| Formula | Space group | Case | Functional | Remark | Average Fermi velocity [10⁵ m/s] |
|---|---|---|---|---|---|
| CaIn2Sb | P4/mmm | - | GGA-PBEsol | doubtful | 7.538 |
| TaCu | Pm-3m | - | SG4 | doubtful | 3.426 |
| Ba2IrAu | R3m | - | DFT-LDA | - | 2.301 |
| Ag2NiAu | P4/mmm | under 6 GPa | HSE | - | 8.021 |